First-principles data

Task: estimate the r²SCAN+U result for Cu3 Ga1 O12 Tc3 Y1 (space group R-3, #148).
Answer: gain of the lowest order found, collinear or not, over the try's own 10.2 meV per magnetic atom, gain of a non-collinear order with the crystal held 7.3 meV per magnetic atom, angle between the nearest spins that lie on no one line 130 °, gain of a non-collinear order over the lowest collinear one 10.2 meV per magnetic atom, gain of a non-coplanar order over the lowest flat or collinear one 0.0 meV per magnetic atom and magnetisation with spins free to turn 0.15 T

Q: What does r2SCAN give for Sc7Pd3H8 (space group P4/mmm)?
A: The shear modulus is 50 GPa and the Young's modulus is 131 GPa.

Q: What does r²SCAN+rVV10 give for C1 Cu1 F6 (space group C2/m, #12)?
A: The density is 3.04 g/cm³, the energy above competing phases is 69 meV/atom and the cohesive energy is 4.04 eV/atom.

Task: estimate the r²SCAN+rVV10 result for Co2GaTaS6 (space group R-3m).
Answer: volume 17 Å³/atom

Task: estimate the r2SCAN result for C6 Co8 Sn3 Ti9 (001) (space group P4/mmm, #123).
Answer: surface energy 2.2 J/m2

Task: estimate the r2SCAN result for O8 Ta2 Zn3 (space group C2/c, #15).
Answer: energy of formation -2.4 eV/atom

Task: estimate the r2SCAN result for O4 Ta1 Tc1 (100) (space group I4_1md, #109).
Answer: surface energy 1.3 J/m2

Task: estimate the r2SCAN result for Al1 Lu2 Ni9 (space group Cmmm, #65).
Answer: net moment 0.1 μB/atom

Task: estimate the r²SCAN+rVV10 result for O5 Ru1 W1 (space group Pnna, #52).
Answer: volume 11 Å³/atom

Q: What does r²SCAN+rVV10 give for MoSi2N4 (space group R3m)?
A: The volume is 10 Å³/atom.

Q: What does r2SCAN give for PbFe4TeO9 (space group Pmc21)?
A: The net moment is 0.0 μB/atom.

Q: What does r2SCAN give for ZrMn2FeIr4Ga2 (space group P4/mmm)?
A: The volume is 14 Å³/atom.